Calculated properties

MACE-MPA-0 (machine-learned potential) gives Sr2CdBiSb [Cmc21] a transverse wave speed cT in a polycrystalline solid of 1.597 km s⁻¹ and a Debye temperature ΘD from the average sound velocity of 162.5 K.
DFT (PBEsol) gives a neutral vacant Hf site (Va_{Hf}) (site 2 of 2) in Hf2TiMo3N6 [#1] (calculated in a cell of 36 atoms) a near-Fermi-level density of states (DOS, window half-width ≈ 0.4 eV) of 0.368 states/eV per atom.
DFT (PBEsol) gives Sc3Ru2NiSn3 [#189] a V/N of 17.7 Å^3/atom.
r2SCAN meta-GGA predicts that Ca2MnWN4 [Pmn21] has a maximum local spin moment of 3.998 μB.
TM predicts that a Ga substitutional on In (Ga_{In}) in Sc2InN3 [#10] (1 out of 4) (remark: doubtful: it includes the strain energy of another functional's geometry) has an energy of substitution of -0.34 eV.
DFT-LDA predicts that the (001) facet of Zr2Sn [#62] (18.2 Å thick) has a work function of 3.14 eV.
r2SCAN meta-GGA predicts that a neutral vacant In site (Va_{In}) (site 2 of 2) in In2GaAl3P6 [#156] (36-atom supercell, referenced to the pure elements) has a defect formation enthalpy ΔHf of 4.10 eV.
r2SCAN meta-GGA gives the (010) facet of La2PtGa [#11] (6.5 Å thick) a work function of 3.12 eV.